{"compound": "freestanding HfO2 membrane with (101) faces and 6 cation layers, derived from the tetragonal P42/nmc polymorph", "system": "orientation given for a 3.6 × 3.6 × 5.2 Å bulk cell, 1×2 slab cell, adsorbate-free", "method": "r²SCAN+rVV10", "remark": "this method missed its lab check; it may have no barrier to the lower form; only metastable", "(d_1,2 − d_bulk)/d_bulk for cation planes numbered from the surface (mean over both sides of the slab) [%]": -1.5, "(d_2,3 − d_bulk)/d_bulk for cation planes numbered from the surface (mean over both sides of the slab) [%]": -0.1, "(d_3,4 − d_bulk)/d_bulk for cation planes numbered from the surface (mean over both sides of the slab) [%]": -0.2}